{"formula": "AlGa2Y6", "sg": "No. 71", "xc": "r²SCAN", "mean Bader basin volume V_Bader of Y [Å³]": 22.6, "mean Bader basin volume V_Bader of Ga [Å³]": 32.3, "mean Bader basin volume V_Bader of Al [Å³]": 44.9}